First-principles data

Calculations on a free-standing 2D crystal of hexagonal boron monoarsenide (P6₃/mmc) (thickness 1 layer) with r²SCAN yield an electron affinity of 4.13 eV.